Computed values

Formula & Case & Theory & Remark & Log10 of the equilibrium fractional coverage by the intact molecule, ignoring reactions (250 °C) \\
\hline
amorphous SiO$_2$ with 4.1 OH per 100 Å² of surface & RuO4 adsorbed on a full inhibitor layer of butylphosphonic acid (bound by BuPO3H2 + OH* → PC4H10O3* + H2O; 3.4 per nm²), less one molecule per cell,, 10 Pa gas pressure, 1.45 nm² cell & transition-state theory on r2SCAN+rVV10 & not checked against measurements; one patch of a glass that a learned potential made; the slab has a lower form; with estimated vibrations & -6.0 \\
amorphous Si3N4 with 4.3 NH2 and 4.3 NH per nm² & tetrakis(dimethylamido)zirconium adsorbed, 1.16 nm² cell, gas at 10 Pa & transition-state theory on ωB97M-V//r2SCAN+rVV10 & not checked against measurements; one patch of a glass that a learned potential made; the slab has a lower form & -5.1 \\